Within PET-MAD-S 1.6 (machine-learned potential), NbPt intermetallic [#38] (-0.5% uniaxial deformation along [001]) (remark: without LO-TO splitting) is found to have a highest optical phonon frequency at Γ of 216 cm⁻¹.
Within PBEsol, B₅AlN₄As₂ [#156] (remark: without LO-TO splitting) is found to have a highest optical phonon frequency at Γ of 1091 cm⁻¹.
Within HSE06, KLiRbIrH₆ [#216] (remark: without LO-TO splitting) is found to have a highest optical phonon frequency at Γ of 2227 cm⁻¹.
Within r2SCAN, alpha-VIr [Cmmm] (remark: without LO-TO splitting) is found to have a highest optical phonon frequency at Γ of 348 cm⁻¹.